compound	symmetry	system	functional	remark	electron effective mass m* [m_e]
WSSe	Pmma	-	rev-vdW-DF2	doubtful	0.48
Ba4 S3 Si2 Te5	No. 1	-	SCAN	-	0.65
Bi2 Ge1 Se4	No. 166	-	DFT-r2SCAN	-	0.17
Ga2V2O7	C2/m	-	MGGAC	-	0.95
Ba1 Mg2 N1 O8 P1	No. 143	-	vdW-DF3-opt2	-	0.53
Cl2 F2 La2 Se1	No. 166	nanosheet, 2 layers	HSE06+D3	-	0.50
Ba1 S6 Sn1 Sr4	No. 12	-	DFT-PBEsol	doubtful	0.43
RbLi2SbBr6	R-3	-	DFT-r2SCAN	-	0.85
C1 Ga3 N1 P2 Si1	No. 6	-	DFT-r2SCAN	doubtful	0.32
O7 Ti2 V2	No. 2	-	DFT-r2SCAN	doubtful	2.69
ScIn2AlN4	I-4	-	MS0	-	0.32
KYSiSe3S	P21	-	DFT-PBEsol	-	1.01
Al4 Se2 Si1 Sn1	No. 82	-	HSE03	-	0.35
ordered K$_{0.5}$Na$_{0.5}$C	No. 62	-	r2SCAN+D3(BJ)-ATM	-	1.32
Cl4 Pt2 S1 Te1	No. 1	-	r2SCAN+rVV10	-	0.79
Bi1 Cs1 Ga1 H1	No. 156	-	MGGAC	-	0.06
Ga3NPAs	Imm2	-	MGGAC	-	0.12
La2Zr2O5Te2	I4/mmm	-	r2SCAN+D3(BJ)-ATM	-	0.80
Cd1 Hg1 Mg1 S3	No. 44	-	MS-PBEl	-	0.17
Bi5SbS2Te7	Cm	sheet, 2 layers	HISS	-	0.18
TeAsI	P21/m	-	rVV10	-	0.20
ZnP2	Pna21	-	r2SCAN+D3(BJ)	-	0.48
Bi5 Sb1 Te9	No. 8	-	rev-vdW-DF2	doubtful: the gap is so narrow that the bands may be inverted	0.09
BaSrZr2O6	Imm2	-	r2SCAN+rVV10	-	0.66
YCuSe2	P2/m	-	DFT-r2SCAN	-	0.37
Al2SeSTe	Cc	-	DFT-PBEsol	doubtful	0.39
Ag1 C1 N1 O1	No. 11	-	MS0	-	1.67
Nb2 O7 Sr2	No. 12	-	HSE03	doubtful	2.03
As2 O3	No. 5	nanosheet, 1 layer	r2SCAN+D3(BJ)	-	2.11
Au1 Cs3 Rb2 Sb2	No. 166	-	DFT-PBEsol	-	0.19
ordered GeS$_{0.5}$Te$_{0.5}$	No. 26	nanosheet, 4 layers	HISS	-	0.62
As2 Bi3 Ca3 P1 Se3	No. 8	-	AM05	-	5.19